Calculated properties

the reaction Al(CH3)2Cl* → Al(CH3)2* + Cl* on Al/Ir-terminated IrAl(110) precovered with 7.8 Cl per nm², 1.02 nm² cell | RPBE//rev-vdW-DF2 (remark: the layer rearranges into a higher form than its reference, and a lower one may exist; no saddle was found on the path) | E_max(proposed path) − E(gas-phase reactant): 3.98 eV
bond cleavage in SiH₄* to yield SiH₃* and H* on Mo(110) with an acetylacetonate adlayer of 1.7 ligands nm⁻², 1.75 nm² cell, acac: acetylacetonate | r2SCAN+rVV10//rev-vdW-DF2 (remark: the same calculation in rev-vdW-DF2 missed its lab check on clean surfaces' barriers; the search may have missed a lower arrangement of the layer; no saddle, as the path falls straight to the products) | E_max(proposed path) − E(gas-phase reactant): -2.57 eV